1. orthorhombic Ac₂MgCd₃Al₄ (space group C222): PBEsol total magnetic moment per atom 0.00 μB per atom
2. CuSi2N3 (space group Imm2): HSE06 mean atomic volume 9.7 Å³ per atom
3. tetragonal LiTlS (space group P4/nmm), temperature: 900, bands: hse06, doping: 19: r2SCAN's bands fitted to HSE06's (with spin-orbit coupling) E_g used (HSE06+SOC, < 0 for band overlap) 1.46 eV
4. tetragonal Sc₂Ni₂GeTe (space group I4̄2d): Meep, on r2SCAN with the gap of HSE06 wire-grid polarizer extinction ratio at 365 nm 37.9 dB, WGP transmission T (λ = 365 nm) 63 %